Computed values

We ran transition-state theory on rev-vdW-DF2//r2SCAN+rVV10 on the reaction O-H* + MoOCl4 → O-MoCl4(OH)* on a-SiO<sub>2</sub> with a surface OH coverage of 4.1 per nm² (lateral cell area 1.45 nm², under 10 Pa of gas) (remark: this method missed its lab check on sticking probabilities; one patch of a glass that a learned potential made; the product can fall back, so it assumes a further step that takes 1 s; the product is barely a minimum; the slab has a lower form; with estimated vibrations) and found that its log10 of the net rate per site in s⁻¹, ignoring competing reactions (150 °C) is -12.7, its log10 of the net rate per site in s⁻¹, ignoring competing reactions (250 °C) is -13.0, its log10 of the net rate per site in s⁻¹, ignoring competing reactions (350 °C) is -13.2 and its log10 of the net rate per site in s⁻¹, ignoring competing reactions (450 °C) is -13.4.
When the reaction N-H* + Ru(tmm)(CO)3 → N-Ru(CO)3(tmm·H)* (Ru(tmm)(CO)3 = tricarbonyl(trimethylenemethane)ruthenium) at a full inhibitor layer of HCOOH (bound by HCOOH + NH2* → CHO2* + NH3; 4.3 per nm²), less one molecule per cell, on amorphous Si<sub>3</sub>N<sub>4</sub> with 4.3×10¹⁴ cm⁻² NH<sub>2</sub> and 4.3×10¹⁴ cm⁻² NH (lateral cell area 1.16 nm², under 10 Pa of gas) is calculated with transition-state theory on optB88-vdW//r2SCAN+rVV10 (remark: not checked against measurements; from a constrained structure, not a true saddle; its edge-sharing tetrahedra may be unusually reactive; one patch of a glass that a learned potential made; the product can fall back, so it assumes a further step that takes 1 s; the slab has a lower form; the true top may be higher; with estimated vibrations), the log10 of the net rate per site in s⁻¹, ignoring competing reactions (150 °C) is -10.7, the log10 of the net rate per site in s⁻¹, ignoring competing reactions (250 °C) is -11.3 and the log10 of the net rate per site in s⁻¹, ignoring competing reactions (350 °C) is -11.6.